Calculated properties

1. amorphous InGaZnO4 (cooled at 270 K/ps), O atom (bonded to 1 In, 1 Ga and 1 Zn; 2.52 Å from the defect) at interstitial H (charge +1; as a hydroxyl; nearest metals Zn at 2.2 Å, Ga at 2.4 Å, Zn at 2.6 Å, Zn at 2.7 Å and In at 2.7 Å): LAK on r2SCAN geometries (remark: such values missed their lab check; a learned potential made the glass) C_Q (e²qQ/h) of ¹⁷O 6.28 MHz